Zr-doped monoclinic HfO<sub>2</sub> (P21/c, 25% of cation sites) with the dopants successively filling adjacent cation planes perpendicular to the a axis of the polar phase, unstrained Hf<sub>24</sub>Zr<sub>8</sub>O<sub>64</sub> supercell; GGA-PBEsol; smallest of the three pseudocubic lattice parameters: 5.106 Å; b<sub>pc</sub> (a<sub>pc</sub> ≤ b<sub>pc</sub> ≤ c<sub>pc</sub>): 5.183 Å; length of the longest pseudocubic cell edge: 5.280 Å
α-cristobalite SiO<sub>2</sub>(101) surface with 4.9 single silanol groups per nm², O atom (in Cl3H2HfO3Zr; bonded to H, Hf and Zr) of the adsorbed product of the step Hf-O-H* + ZrCl4 → Hf-O-ZrCl3* + HCl (earlier: HfCl4 binds at O-H and loses Cl as HCl, then H2O replaces the grafted group's Cl with OH, releasing HCl (three times)), at a coverage of 0.61/nm²; HSE06 ΔSCF on r²SCAN+rVV10 geometries (remark: its lab check passed, but had no case like this; the product may have lower forms); O 1s XPS peak position on a binding-energy scale zeroed at the adsorbate-free surface's vacuum level and calibrated with one measured line: 538.50 eV; O 1s chemical shift referenced to the substrate's own O 1s line: 0.55 eV
amorphous In-Ga oxide (In:Ga = 2:1), O atom (bonded to 3 In and 1 Ga; 3.85 Å from the defect) at an O vacancy holding one H (charge +1; as H on metal; the missing O was bonded to 2 In and 1 Ga; nearest metals Ga at 1.9 Å, In at 2.0 Å, In at 2.1 Å, Ga at 3.4 Å and In at 3.6 Å); HSE06 on r²SCAN geometries (remark: such values missed their lab check; a learned potential made the glass); ¹⁷O QCC (C_Q): -1.72 MHz
amorphous Zr2Al2O7, reaction Zr-O + H2O → Zr-OH + H-O of one molecule with one Zr-O bond, mean over 3 typical bonds; r²SCAN on r²SCAN+rVV10 geometries (remark: the same calculation in r2SCAN+rVV10 missed its lab check on reaction energies; a learned potential made the glass; the search is unsure in glasses with a metal; many such bonds gave no path; at some sites the attacked bond doesn't fully break); product-state energy with the free molecule plus empty glass as the zero of energy (negative = more stable): 1.71 eV